DFT results

Crystal & Symmetry & Method & Bulk modulus B [GPa] \\
\hline
Mg26SnAs18 & R-3m & r2SCAN+rVV10 & 59 \\
monoclinic TiTaN2 & Cm & r²SCAN & 286 \\
tetragonal Ti3Ni2Pt6Cu & P4/mmm & r²SCAN & 235 \\
tetragonal Rb4PbSnGe2 & I-4 & r2SCAN+rVV10 & 15 \\
hexagonal LiMgScTe3 & P6322 & r2SCAN+rVV10 & 53 \\
tetragonal Cr2GeO6 & P42/mnm & r²SCAN & 257 \\
Rb8HBr4F3 & R-3m & r2SCAN+rVV10 & 19 \\
tetragonal SrCuMg30O32 & P4/mmm & r2SCAN+U & 162 \\